According to r²SCAN+rVV10, the removal of one surface atom as PdO(g) on O/Pd(111) with 1.3 O atoms nm⁻² adsorbed on the originally clean surface (0.79 nm² slab cell) (remark: not checked against measurements; an upper bound; its electronic state is in doubt; r2SCAN+rVV10's magnetism here may be an artefact) has a ΔE_rem (minimum over sites found, any ligands supplied by the surface) of 6.47 eV.

At the optB88-vdW//rev-vdW-DF2 level, Al(C2H5)2(EtCp) adsorbed on Al-terminated NiAl(100) (remark: the same calculation in rev-vdW-DF2 missed its lab check on binding energies; an adsorbate's ring lies on the surface, and has nearly left its metal; some starts fell apart, so it may be short-lived) shows a harmonic ΔG_ads at 200 °C, 10 Pa of -1.45 eV, a harmonic ΔG_ads at 300 °C, 10 Pa of -1.11 eV and a harmonic ΔG_ads at 400 °C, 10 Pa of -0.77 eV.

At the HSE06 hybrid DFT level, an Os-on-Mg substitution (Os_Mg) in MgO (charge: +3 e, spin state: S = 3/2, approximate point group: m-3m (O_h)) shows an integrated spin density summed over all Mg sites of 0.03 electrons, an integrated spin density summed over all O sites of 0.90 electrons and an integrated spin density summed over all Os sites of 2.07 electrons.

According to rev-vdW-DF2, P at a subsurface interstitial site of Mo(110) (1.8 P atoms/nm², lowest-energy site within 2.15 Å below the surface) (remark: metastable, as a structure with a displaced host atom lies over 1 eV lower) has a maximum host-atom displacement Δr_max of 0.60 Å and an elastic strain energy stored in the host lattice of 4.10 eV.